compound & symmetry & functional & result \\
\hline
Mg2AgH5 & Cmcm & HSE06 & average volume per atom 10.9 A^3/atom \\
NaAlSe2 & I-42d & optB86b-vdW & directionally averaged hole effective mass (harmonic mean) 0.595 m0 \\